DFT results

## MgAu$_{2}$SiTe$_{4}$ (space group No. 121)
hybrid DFT (HSE06) results
lowest optical phonon at the zone centre (negative if imaginary): 19.61 cm⁻¹

## RuNi3Al4 (space group P4/mmm)
HISS results
density of states within about 0.2 eV of the Fermi level: 0.210 states/eV per atom

## Mg$_{2}$TiO$_{4}$ (space group No. 12)
TM results
volume: 11.7 Å³ per atom

## PtCu$_{3}$ (space group No. 65)
PET-OMAD-S (machine-learned potential) results
bulk modulus: 182 GPa

## SrPtTeO$_{6}$ (space group No. 149)
DFT (PBEsol) results
elastic Debye temperature: 363.1 K

## Mg$_{2}$Si$_{2}$PSbAs$_{2}$ (space group No. 5), (001) in-plane biaxial strain of +1.5%
DFT (LDA) results
volume: 24.3 Å³ per atom

## TiVO$_{3}$ (space group No. 161)
DFT (r2SCAN) results
remark: not the ground state
highest zone-centre vibration of the computed cell: 605.3 cm⁻¹
largest spin moment on one atom: 2.039 μB
energy of mixing from V2O3 and Ti2O3 in the R-3c structure: -57.43 meV/atom

## HfZr$_{3}$Ge$_{2}$N$_{2}$ (space group No. 156)
DFT (r2SCAN) results
energy of formation: -1.26 eV per atom

## CdZnGe$_{2}$Bi$_{4}$ (space group No. 82)
DFT (LDA) results
remark: without LO-TO splitting
top optical phonon: 191 cm⁻¹

## In$_{3}$BP$_{3}$Sb (space group No. 156)
N12 results
volume: 23.4 Å³ per atom

## Ga$_{3}$As$_{2}$Sb (space group No. 156)
PET-OMat-S (machine-learned potential) results
energy of formation: -0.24 eV per atom

## Pt$_{4}$CuAgGa$_{2}$ (space group No. 65)
DFT (r2SCAN) results
density of states within about 0.4 eV of the Fermi level: 0.240 states/eV per atom
highest zone-centre vibration of the computed cell: 218.4 cm⁻¹

## BaSrTiTe$_{2}$Se$_{2}$ (space group No. 4)
PET-OMat-S (machine-learned potential) results
energy of formation: -1.45 eV per atom

## GaBP$_{2}$ (space group No. 160), under uniaxial strain of +3% in the [1$\bar{1}$00] direction
r2SCAN+D3(BJ) results
computed band gap: 0.57 eV

## Cr$_{2}$Ta$_{2}$C$_{3}$ (space group No. 12), (010) in-plane biaxial strain of +1%
r2SCAN+rVV10 results
density of states within about 0.2 eV of the Fermi level: 0.453 states/eV per atom
energy relative to the unstrained cell: 3.922 meV/atom
mean in-plane stress, positive in tension: 5.769 GPa

## ZrNi$_{3}$B (space group No. 221)
DFT (r2SCAN) results
volume: 11.9 Å³ per atom

## Cd$_{2}$Zr$_{3}$O$_{8}$ (space group No. 12), under uniaxial strain of -2.4% in the [001] direction
PET-MAD-S 1.6 (machine-learned potential) results
volume: 14.0 Å³ per atom

## SrCuSn2Si (space group I4mm)
HSE12s results
computed band gap: 0.00 eV

## InB$_{3}$AsPSb$_{2}$ (space group No. 1)
PET-OMat-S (machine-learned potential) results
energy of formation: 0.28 eV per atom

## BeCdHgZnS$_{4}$ (space group No. 6)
DFT (r2SCAN) results
volume: 20.9 Å³ per atom

## Hf$_{2}$TaVC$_{4}$ (space group No. 65)
WC results
density of states within about 0.2 eV of the Fermi level: 0.410 states/eV per atom

## CsO (space group No. 64)
hybrid DFT (HSE06) results
computed band gap: 3.28 eV

## Sr3La4O9 (space group R32)
DFT (LDA) results
remark: doubtful: it includes the strain energy of another functional's geometry
energy of formation: -3.39 eV per atom

## Hf$_{2}$SnGeO$_{8}$ (space group No. 35)
WC results
remark: doubtful: it includes the strain energy of another functional's geometry
energy of formation: -2.57 eV per atom